Calculated properties

We ran DFT-PBE on tetragonal Nb2CuCo (P4/mmm) (-1% uniaxial strain along [110]) and found that its average lateral strain is 0.474 %.

We ran MACE-MPA-0 (machine-learned potential) on Sr2TiHfO6 (Amm2) and found that its GH is 78.67 GPa, its aggregate Young's modulus Y (VRH) is 197.4 GPa, its Poisson's ratio νH in the Hill approximation is 0.255, its longitudinal wave speed cL in a polycrystal is 6.236 km/s, its transverse sound velocity vt of the polycrystalline aggregate is 3.577 km/s and its Debye temperature (elastic) is 497.6 K.

We ran GFN1-xTB (tight binding) on tetragonal Ga3AlAs4 (P-4m2) and found that its mean atomic volume is 23.4 A^3/atom.

We ran DFT (LDA) on In2SeS (P-6m2) (remark: doubtful: it includes the strain energy of another functional's geometry) and found that its enthalpy of formation is -0.53 eV/atom.